When TiB (Pnma) is calculated with PBE+rVV10L, the density of states within about 0.2 eV of the Fermi energy is 0.489 states/eV per atom.
We ran MS2 on MgAl (Fd-3m) (remark: doubtful) and found that its energy per atom referenced to the R-3m atomic arrangement is 11.78 meV per atom.
We ran DFT (LDA) on Na4ZrCO6 (C2) (remark: doubtful) and found that its harmonic mean of the directional hole effective masses is 3.101 mₑ.
We ran rSCAN on a 2D sheet of InSe (in-plane εxx = εyy = +1.2%) and found that its conduction-band effective mass is 0.19 mₑ.